DFT results

harmonic transition-state theory on rev-vdW-DF2 gives the reaction Ru(acac)3* → Ru(acac)2* + acac* on Ru(0001) precovered with 5.0 O per nm² (1.59 nm² cell, acac: acetylacetonate) (remark: this method missed its lab check on clean surfaces' barriers; the barrier may be far too high, as the path may not begin at the reactant's lowest pose; DFT didn't follow the whole path; may be too fast, as any rise to the separated fragments isn't counted) a log10(k_f/s⁻¹) at 200 °C of 0.9, a log10(k_f/s⁻¹) at 300 °C of 2.9 and a log10(k_f/s⁻¹) at 400 °C of 4.4.

harmonic transition-state theory on rev-vdW-DF2 predicts that the reaction Cu(hfac)(vtms)* + O* → Cu(vtms)* + CF3C(O)2CHC(CF3)O* on Cu(111) (hfac: hexafluoroacetylacetonate, vtms: vinyltrimethylsilane, SiC5H12) (remark: this method missed its lab check on barriers; only an estimate, as no saddle converged) has a log10 of the forward rate constant in site⁻¹ s⁻¹ at 200 °C and unit coverages of 3.7, a log10 of the forward rate constant in site⁻¹ s⁻¹ at 300 °C and unit coverages of 5.1, a log10 of the forward rate constant in site⁻¹ s⁻¹ at 400 °C and unit coverages of 6.1 and a log10 of the reverse rate constant in s⁻¹ at 300 °C, per site at unit coverages of 7.4.

harmonic transition-state theory on RPBE//rev-vdW-DF2 gives PCH3* → CH3* + P* on Al/Cu-terminated θ-CuAl2(101) a log10(k_f/s⁻¹) at 200 °C of -0.3, a log10(k_f/s⁻¹) at 300 °C of 2.0, a log10(k_f/s⁻¹) at 400 °C of 3.6 and a log10 of the reverse rate constant in s⁻¹ at 300 °C, per site at unit coverages of 1.0.

harmonic transition-state theory on r²SCAN+rVV10//rev-vdW-DF2 predicts that I loss from adsorbed CH3CH2I to give C2H5* and I* on Mo(110) after preadsorption of 2.3 C5H5 per nm² (slab area 1.75 × 10⁻¹⁴ cm² per cell) (remark: the same calculation in rev-vdW-DF2 missed its lab check on clean surfaces' barriers) has a log10(k_f/s⁻¹) at 200 °C of 10.3, a log10(k_f/s⁻¹) at 300 °C of 10.7, a log10(k_f/s⁻¹) at 400 °C of 11.1 and a log10 of the reverse rate constant in s⁻¹ at 300 °C, per site at unit coverages of -9.3.

harmonic transition-state theory on r²SCAN+rVV10//rev-vdW-DF2 gives the reaction Co(acac)3* → Co(acac)2* + acac* on Co/Si-terminated CoSi(100) precovered with 2.6 CH3 per nm² (1.56 nm² cell, acac: acetylacetonate) (remark: the same calculation in rev-vdW-DF2 missed its lab check on clean surfaces' barriers; the surface itself rearranges; DFT didn't follow the whole path; an earlier saddle may be higher; the slab's lower magnetic state isn't used; may be too fast, as any rise to the separated fragments isn't counted) a log10(k_f/s⁻¹) at 200 °C of -3.5, a log10(k_f/s⁻¹) at 300 °C of -0.7 and a log10(k_f/s⁻¹) at 400 °C of 1.2.

harmonic transition-state theory on RPBE//rev-vdW-DF2 predicts that the elementary step ZrCl4(ads) + AlI2(ads) → AlClI2(ads) + ZrCl3(ads) on Al-terminated D0_23 ZrAl3(110) (remark: close to its periodic image, so may depend on the cell's size) has a log10 of the forward rate constant in site⁻¹ s⁻¹ at 200 °C and unit coverages of 0.7, a log10 of the forward rate constant in site⁻¹ s⁻¹ at 300 °C and unit coverages of 2.9, a log10 of the forward rate constant in site⁻¹ s⁻¹ at 400 °C and unit coverages of 4.5 and a log10 of the reverse rate constant in s⁻¹ at 300 °C, per site at unit coverages of 7.0.

harmonic transition-state theory on rev-vdW-DF2 gives the reaction Ir(MeCp)(cod)* → Ir(cyclo[CCH2CH2CHCHCH2CH2CH])(MeCp)* + H* on Ir(111) precovered with 3.7 N per nm² (1.61 nm² cell, cod: 1,5-cyclooctadiene) (remark: this method missed its lab check on clean surfaces' barriers) a log10(k_f/s⁻¹) at 200 °C of 7.9, a log10(k_f/s⁻¹) at 300 °C of 8.8 and a log10(k_f/s⁻¹) at 400 °C of 9.5.

harmonic transition-state theory on r²SCAN+rVV10//rev-vdW-DF2 gives Co(CO)4* → Co(CO)3* + CO* on H-precovered, Si-terminated CoSi2(111) (8.1 H/nm²) (slab area 1.12 × 10⁻¹⁴ cm² per cell) (remark: the same calculation in rev-vdW-DF2 missed its lab check on clean surfaces' barriers; the layer has a lower arrangement that the search missed; may be too fast, as any rise to the separated fragments isn't counted) a log10(k_f/s⁻¹) at 200 °C of 5.9, a log10(k_f/s⁻¹) at 300 °C of 7.2, a log10(k_f/s⁻¹) at 400 °C of 8.1 and a common logarithm of the reaction probability per surface collision from the gas phase at 300 °C, layer blocking not included of 0.0.